Simulation summary

DFT-r2SCAN gives O-deficient orthorhombic Pca2_1 ZrO2 with uncompensated vacancies on 1.56% of the O sites ((111) film at -2% biaxial strain, Zr32O63 cell, uniform polarization reversal with oxygen crossing the cation planes, through Pbcm) (remark: the same calculation in r2SCAN+rVV10 missed its lab check; real films switch at far lower fields) a forward-switching intrinsic Ec, from the steepest gradient of the energy–polarization path of 13.0 MV/cm and an intrinsic Ec from the steepest slope of the path (backward) of 13.2 MV/cm. PBE0-D3(BJ)//ωB97X-D3(BJ) predicts that the gas-phase dissociative ionization e⁻ + Ti(GeH3)(NMe2)3 → Ti(NMe2)3⁺ + GeH3 + 2 e⁻ (remark: not checked against measurements) has a thermochemical onset at 0 K of 8.07 eV. r²SCAN on r²SCAN+rVV10 geometries gives the reaction Zn-O + NH3 → Zn-NH2 + H-O of one molecule with one Zn-O bond in InGaZnO4 with an amorphous structure (at one 2.01 Å bond picked as typical, with the attacked Zn bonded to 4 O, and the leaving O to 2 Zn and 2 In at angles of 107°, 118° and 127° to the bond) (remark: not checked against measurements; a learned potential made the glass; other bonds change too; the search is unsure in glasses with a metal) an E(pre-reaction complex) − E(empty glass) − E(free molecule) of 2.59 eV. PBEsol ΔSCF on r²SCAN geometries gives Li on Ga's site next to O on N's site in wurtzite GaN (P63mc) (charge -1, atom: O with 3 Ga at 1.94 to 1.95 Å and 1 Li at 2.12 Å, part of the defect) (remark: such values missed their lab check) an O 1s core-level shift with respect to O_N in the +1 charge state of -1.23 eV. DFT-r2SCAN predicts that a defect pair of a titanium dopant on an aluminum site and a silicon dopant on an aluminum site (Ti_Al–Si_Al) in aluminum nitride (charge 0, C1 symmetry, atom: the defect's Si, with 4 N as neighbours) has an on-site IFC along the stiffest principal axis (rest of the lattice fixed) of 36.3 eV/Å², a second-largest eigenvalue of the single-atom Hessian (all other atoms frozen) of 30.1 eV/Å² and an on-site force constant along the softest direction (all other atoms fixed) of 28.5 eV/Å². transition-state theory on r²SCAN+rVV10 predicts that the reaction NH3 → NH2* + H* (dissociative adsorption) on bare Nb(110) facet (1.23 nm² cell) (remark: this method missed its lab check on barriers) has a log10 of the surface reaction rate constant in s⁻¹, starting from the adsorbed state, at 100 °C of 7.3, a log10 of the surface reaction rate constant in s⁻¹, starting from the adsorbed state, at 200 °C of 8.4, a log10 of the surface reaction rate constant in s⁻¹, starting from the adsorbed state, at 300 °C of 9.1 and a log10 of the surface reaction rate constant in s⁻¹, starting from the adsorbed state, at 400 °C of 9.6. r²SCAN molecular dynamics gives the recoil ejection of Cu from the surface of (111)-oriented copper with 4.6 × 10¹⁴ oxygen atoms/cm² added to its bare surface (kick along the outward normal to the Cu atom, which has 9 Cu-Cu and 1 Cu-O bonds to the surface and lies 1.10 Å below the highest atom, 0.66 nm² cell at 0 K) (remark: not checked against measurements) an outward kinetic energy of escaped copper (estimated, 6.947 eV recoil) of 0.22 eV, an outward kinetic energy of escaped copper (estimated, 7.079 eV recoil) of 0.54 eV and an outward kinetic energy of escaped copper (estimated, 7.566 eV recoil) of 1.41 eV. DFT-PBEsol predicts that a single Mo adatom on Ti(0001) under 3% of biaxial compression (remark: probably depends on the cell's size; functionals disagree on its spin; the clean slab's structure differs between functionals) has a nearest Ti neighbor distance at the minimum-energy binding site of 2.38 Å, an adatom height at the lowest-energy site, relative to the outermost atom of the clean surface of 1.19 Å and a magnitude of the Hirshfeld atomic spin population N↑ − N↓ of the adatom at the minimum-energy site of 0.00 Bohr magnetons. rev-vdW-DF2//r²SCAN+rVV10 predicts that the reaction O-H* + SiMe2(NMe2)2 → O-SiMe2(NMe2)* + HNMe2 (first ligand exchange) on amorphous SiO2 with 4.1 OH/nm² (1.45 nm² cell) (remark: r2SCAN+rVV10 missed its lab check on barriers; a higher saddle may lie on the way; one patch of a glass that a learned potential made; other bonds change too; the saddle covers only a later part of the step; the saddle covers only part of the step) has a reverse reaction barrier relative to the adsorbed product state of 1.03 eV. B3LYP-D4/C-PCM gives the first transition state in the aqueous cleavage of the Si-O bond of Si(OH)3-OSi(CH3)3 (a cluster model of a silylated oxide or low-k film) by HF2⁻ (3 further explicit waters, etchant at 1 mol/L, associative path; at this point: Si-F forms and H transfer) a Si–O(leaving group) distance of 1.643 Å, a magnitude of the imaginary wavenumber of 76 1/cm, a Si-F distance (forming bond) of 2.628 Å and a forming bond–leaving group bond angle of 171 degrees. HSE06 ΔSCF on r²SCAN geometries predicts that Ga on P's site in zinc-blende InP (F-43m) (charge +4, atom: In with 3 P at 2.49 to 2.55 Å and 1 Ga at 3.07 Å, 3.0 Å from the defect) (remark: such values missed their lab check, which had only other elements; one k-point can split like atoms by about 0.3 eV) has a ΔEB(In 3d) relative to the perfect crystal of 1.44 eV. RPBE at r²SCAN's lattice gives a defect pair of a silicon dopant on a gallium site and a magnesium dopant on a gallium site (Si_Ga–Mg_Ga) in gallium phosphide (charge 0, Cs symmetry) a Si–P separation averaged over 4 neighbours of the defect's silicon atom (64-site supercell, single-k-point sampling) of 2.274 Å.